Calculated properties

Task: estimate the GGA-PBEsol result for Ti2NiPd (space group P4mm).
Answer: elastic constant C13 133.4 GPa, elastic constant C33 230.3 GPa, elastic constant C44 81.09 GPa and Poisson's ratio (Hill average) 0.357

Q: What does rVV10 give for rhombohedral MoTe3S8 (space group R-3m, #166)?
A: The elastic constant C13 is 13.63 GPa, the elastic constant C33 is 36.27 GPa, the elastic constant C44 is 6.47 GPa, the highest zone-centre vibration of the computed cell is 303.6 cm⁻¹, the largest spin moment on one atom is 0.282 μB and the Poisson's ratio (Hill average) is 0.293.

Task: estimate the GGA-PBEsol result for tetragonal HfTiNbAu (space group P4mm, #99).
Answer: elastic constant C13 125.1 GPa, elastic constant C33 194.3 GPa, elastic constant C44 70.65 GPa, Drude plasma energy (mean over directions) 5.085 eV, Drude plasma energy (in the basal plane) 5.416 eV and Drude plasma energy (along c) 4.348 eV

Q: What does GGA-PBEsol give for ScIrZn2 (space group I4/mmm)?
A: The elastic constant C13 is 126.8 GPa, the elastic constant C33 is 167.9 GPa, the elastic constant C44 is 97.61 GPa, the Drude plasma energy (mean over directions) is 5.424 eV, the Drude plasma energy (in the basal plane) is 5.803 eV and the Drude plasma energy (along c) is 4.572 eV.

Q: What does GGA-PBEsol give for tetragonal ordered CsK0.5Rb0.5S (space group P-4m2, #115)?
A: The elastic constant C13 is 10.47 GPa, the elastic constant C33 is 29.53 GPa, the elastic constant C44 is 4.36 GPa, the Poisson's ratio (Hill average) is 0.339, the longitudinal speed of sound in a polycrystal is 2.796 km/s and the transverse speed of sound in a polycrystal is 1.379 km/s.

Task: estimate the GGA-PBEsol result for trigonal InGa3Al2N6 (space group P3m1, #156).
Answer: elastic constant C13 95.73 GPa, elastic constant C33 364.1 GPa, elastic constant C44 78.40 GPa, Poisson's ratio (Hill average) 0.276, Vickers hardness (empirical estimate) 14.35 GPa and longitudinal speed of sound in a polycrystal 7.496 km/s

Task: estimate the GGA-PBEsol result for NaLi2AcP2 (space group P-3m1).
Answer: elastic constant C13 25.92 GPa, elastic constant C33 94.90 GPa, elastic constant C44 46.51 GPa, Poisson's ratio (Hill average) 0.184, longitudinal speed of sound in a polycrystal 4.886 km/s and transverse speed of sound in a polycrystal 3.041 km/s

Task: estimate the HSE12s result for tetragonal SrCa2Al (space group P4/mmm, #123).
Answer: elastic constant C13 15.18 GPa, elastic constant C33 31.03 GPa, elastic constant C44 17.23 GPa, Poisson's ratio (Hill average) 0.217, longitudinal speed of sound in a polycrystal 4.284 km/s and transverse speed of sound in a polycrystal 2.575 km/s

Task: estimate the GGA-PBEsol result for hexagonal CsNaSe (space group P-6m2, #187).
Answer: elastic constant C13 6.52 GPa, elastic constant C33 26.48 GPa, elastic constant C44 7.06 GPa, Poisson's ratio (Hill average) 0.284, longitudinal speed of sound in a polycrystal 2.844 km/s and transverse speed of sound in a polycrystal 1.561 km/s

Q: What does GGA-PBEsol give for tetragonal Cu2ZnI4 (space group P-42m, #111)?
A: The elastic constant C13 is 22.94 GPa, the elastic constant C33 is 37.98 GPa, the elastic constant C44 is 20.24 GPa, the Poisson's ratio (Hill average) is 0.289, the longitudinal speed of sound in a polycrystal is 2.875 km/s and the transverse speed of sound in a polycrystal is 1.567 km/s.

Q: What does vdW-DF2 give for tetragonal ordered ZnSe0.5Te0.5 (space group P4/mmm, #123)?
A: The elastic constant C13 is 34.74 GPa, the elastic constant C33 is 89.49 GPa, the elastic constant C44 is 23.19 GPa, the Poisson's ratio (Hill average) is 0.298, the longitudinal speed of sound in a polycrystal is 3.793 km/s and the transverse speed of sound in a polycrystal is 2.036 km/s.

Task: estimate the HISS result for rhombohedral ordered Mg0.2Cd0.8Se (space group R3m, #160).
Answer: elastic constant C13 36.64 GPa, elastic constant C33 87.45 GPa, elastic constant C44 15.39 GPa, Poisson's ratio (Hill average) 0.351, longitudinal speed of sound in a polycrystal 3.877 km/s and transverse speed of sound in a polycrystal 1.856 km/s

Q: What does GGA-PBEsol give for rhombohedral Li2CdPbBr6 (space group R3, #146)?
A: The elastic constant C13 is 17.72 GPa, the elastic constant C33 is 37.00 GPa, the elastic constant C44 is 10.74 GPa, the Poisson's ratio (Hill average) is 0.327, the longitudinal speed of sound in a polycrystal is 2.762 km/s and the transverse speed of sound in a polycrystal is 1.400 km/s.

Q: What does HSE03 give for HfNbZnIn (space group P4mm)?
A: The elastic constant C13 is 80.91 GPa, the elastic constant C33 is 187.0 GPa, the elastic constant C44 is 91.57 GPa, the Poisson's ratio (Hill average) is 0.288, the longitudinal speed of sound in a polycrystal is 4.513 km/s and the transverse speed of sound in a polycrystal is 2.461 km/s.

Task: estimate the GGA-PBEsol result for NiRhAl2 (space group R3m).
Answer: elastic constant C13 89.11 GPa, elastic constant C33 334.6 GPa, elastic constant C44 66.14 GPa, Poisson's ratio (Hill average) 0.293, longitudinal speed of sound in a polycrystal 6.119 km/s and transverse speed of sound in a polycrystal 3.309 km/s

Q: What does GGA-PBEsol give for tetragonal TiPtPd2 (space group P4/mmm, #123)?
A: The elastic constant C13 is 168.2 GPa, the elastic constant C33 is 342.6 GPa, the elastic constant C44 is 137.4 GPa, the Drude plasma energy (mean over directions) is 2.629 eV, the Drude plasma energy (in the basal plane) is 2.683 eV and the Drude plasma energy (along c) is 2.517 eV.

Q: What does GGA-PBEsol give for rhombohedral ordered Mg0.8Zn0.2S (space group R3m, #160)?
A: The elastic constant C13 is 40.53 GPa, the elastic constant C33 is 104.2 GPa, the elastic constant C44 is 16.40 GPa, the Poisson's ratio (Hill average) is 0.351, the longitudinal speed of sound in a polycrystal is 5.979 km/s and the transverse speed of sound in a polycrystal is 2.862 km/s.

Q: What does GGA-PBEsol give for rhombohedral SnB2TiO6 (space group R-3, #148)?
A: The elastic constant C13 is 83.19 GPa, the elastic constant C33 is 117.0 GPa, the elastic constant C44 is 36.17 GPa, the Poisson's ratio (Hill average) is 0.308, the longitudinal speed of sound in a polycrystal is 6.649 km/s and the transverse speed of sound in a polycrystal is 3.504 km/s.

Q: What does GGA-PBEsol give for trigonal BeZnSeTe (space group P3m1, #156)?
A: The elastic constant C13 is 30.81 GPa, the elastic constant C33 is 137.2 GPa, the elastic constant C44 is 27.47 GPa, the Poisson's ratio (Hill average) is 0.271, the longitudinal speed of sound in a polycrystal is 4.528 km/s and the transverse speed of sound in a polycrystal is 2.538 km/s.

Q: What does PBEsol+D3 give for tetragonal Ga2SiTe (space group I-42d, #122)?
A: The elastic constant C13 is 45.12 GPa, the elastic constant C33 is 92.35 GPa, the elastic constant C44 is 41.23 GPa, the Poisson's ratio (Hill average) is 0.273, the longitudinal speed of sound in a polycrystal is 4.624 km/s and the transverse speed of sound in a polycrystal is 2.583 km/s.

Q: What does vdW-DF2 give for CsK2I3 (space group P-3m1)?
A: The elastic constant C13 is 9.78 GPa, the elastic constant C33 is 16.74 GPa, the elastic constant C44 is 9.90 GPa, the Poisson's ratio (Hill average) is 0.289, the longitudinal speed of sound in a polycrystal is 2.452 km/s and the transverse speed of sound in a polycrystal is 1.336 km/s.

Q: What does GGA-PBEsol give for rhombohedral RbNa2YCl6 (space group R3, #146)?
A: The elastic constant C13 is 11.53 GPa, the elastic constant C33 is 24.59 GPa, the elastic constant C44 is 7.57 GPa, the Poisson's ratio (Hill average) is 0.327, the longitudinal speed of sound in a polycrystal is 3.182 km/s and the transverse speed of sound in a polycrystal is 1.614 km/s.

Task: estimate the HSE result for tetragonal TaZnGaGe (space group I-4m2, #119).
Answer: elastic constant C13 63.71 GPa, elastic constant C33 248.9 GPa, elastic constant C44 71.48 GPa, Poisson's ratio (Hill average) 0.256, longitudinal speed of sound in a polycrystal 4.911 km/s and transverse speed of sound in a polycrystal 2.813 km/s

Q: What does GGA-PBEsol give for tetragonal Y2ScMg (space group P4mm, #99)?
A: The elastic constant C13 is 41.52 GPa, the elastic constant C33 is 46.35 GPa, the elastic constant C44 is 39.51 GPa, the Drude plasma energy (mean over directions) is 3.004 eV, the Drude plasma energy (in the basal plane) is 2.961 eV and the Drude plasma energy (along c) is 3.089 eV.